{"formula": "Bi2MgTiO6", "sg": "P4mm", "xc": "r²SCAN", "mean Bader charge (Bi) [e]": 1.95, "mean Bader charge (Mg) [e]": 1.75, "mean Bader charge (Ti) [e]": 2.27, "mean Bader charge (O) [e]": -1.32}
{"formula": "Ag₂ZnGeTe₄", "sg": "No. 82", "xc": "r2SCAN+rVV10", "gap slope with pressure [meV/GPa]": 47.6, "computed gap slope with log volume [eV]": -2.33, "computed least direct gap slope with log volume [eV]": -2.33, "hydrostatic bulk modulus [GPa]": 48.9}
{"formula": "LaAgTe2", "sg": "P2/m", "xc": "r2SCAN+rVV10", "bulk over shear modulus": 2.77, "longitudinal sound speed [km/s]": 3.01, "transverse sound speed [km/s]": 1.49, "mean sound speed [km/s]": 1.67, "Debye temperature [K]": 154, "minimum lattice thermal conductivity [W/(m K)]": 0.32}
{"formula": "Na₄PbCl₆", "sg": "No. 63", "xc": "r2SCAN shifted to the HSE06 gap + spin-orbit coupling", "refractive index at 589 nm (along a)": 1.87, "refractive index at 589 nm (along b)": 1.82, "refractive index at 589 nm (along c)": 1.80}
{"formula": "C16H14CaN2O4", "sg": "C2/c", "xc": "r2SCAN+rVV10", "electrons per atom (filled shells, C 2p)": 2.7, "band centre from the valence band top (filled shells, C 2p) [eV]": -4.93, "electrons per atom (filled shells, O 2p)": 4.8, "band centre from the valence band top (filled shells, O 2p) [eV]": -2.68, "electrons per atom (filled shells, N 2p)": 3.6, "band centre from the valence band top (filled shells, N 2p) [eV]": -3.76}
{"formula": "NaNpTiO₆", "sg": "No. 163", "xc": "r²SCAN", "computed band gap [eV]": 1.4}
{"formula": "EuB₄O₇", "sg": "No. 31", "xc": "r²SCAN", "elastic constant (C44) [GPa]": 118, "elastic constant (C55) [GPa]": 135, "elastic constant (C66) [GPa]": 131}
{"formula": "MnPt₆Al₅", "sg": "No. 12", "xc": "r²SCAN", "plasma frequency [eV]": 4.60, "rms Fermi velocity [×10⁵ m/s]": 6.67, "resistivity times mean free path [×10⁻¹⁶ Ω m²]": 16.9, "lowest plasma frequency [eV]": 3.27, "highest plasma frequency [eV]": 5.53, "resistivity times mean free path along best axis [×10⁻¹⁶ Ω m²]": 12.5}